Computed values

| crystal | space group | functional | Hill-averaged shear modulus G<sub>H</sub> [GPa] | Young's modulus E in the Hill approximation [GPa] | elastic constant C<sub>11</sub> [GPa] | elastic constant C<sub>12</sub> [GPa] | elastic constant C<sub>13</sub> [GPa] | elastic constant C<sub>33</sub> [GPa] |
|---|---|---|---|---|---|---|---|---|
| NaAg<sub>2</sub>AsS<sub>4</sub> | I-42m | SevenNet-l3i5 (machine-learned potential) | 8.86 | 24.52 | 50.85 | 35.21 | 32.36 | 33.65 |